DFT results

Ge3Si5C5Sn3 in P3m1 | rev-vdW-DF2 | formation energy: 0.40 eV/atom
rhombohedral Cu2SSe in R-3m, no. 166 | PET-OMat-S (machine-learned potential) | formation energy: -0.07 eV/atom
trigonal Hf8Mo4CN3 in P-3m1, no. 164 | r²SCAN+D3(BJ)-ATM+SOC (remark: doubtful: it includes the strain energy of another functional's geometry) | formation energy: -0.69 eV/atom
hexagonal NaGaSeTe in P-6m2, no. 187 | PBE+D3(BJ) | formation energy: -0.16 eV/atom
VSe in P63/mmc | LDA (remark: not the ground state; doubtful: it includes the strain energy of another functional's geometry) | formation energy: -0.42 eV/atom
orthorhombic CoNiSn2 in Pnnm, no. 58 | LDA (remark: doubtful: it includes the strain energy of another functional's geometry) | formation energy: -0.23 eV/atom
orthorhombic PdAuIn8 in C222, no. 21 | PBE | formation energy: -0.16 eV/atom
rhombohedral perovskite LaGaO3, initial structure: R3c | MACE-MPA-0+D3(BJ) (machine-learned potential) | formation energy: -2.95 eV/atom
rhombohedral Ge2C3 in R-3m, no. 166 | rVV10 | formation energy: 0.71 eV/atom
trigonal Mg2SbCl in P3m1, no. 156 | PBEsol | formation energy: -0.81 eV/atom
monoclinic IrNi3Ge4 in P21/m, no. 11 | MACE-MPA-0 (machine-learned potential) | formation energy: -0.31 eV/atom
orthorhombic LaScAl2O6 in Imm2, no. 44 | r²SCAN+rVV10 (remark: doubtful: it includes the strain energy of another functional's geometry) | formation energy: -3.64 eV/atom